Ti6Ta2Mo [P-3], (0001) surface, 11.2 Å film; r2SCAN meta-GGA (remark: doubtful: it includes the strain energy of another functional's geometry); surface energy 2.32 J/m²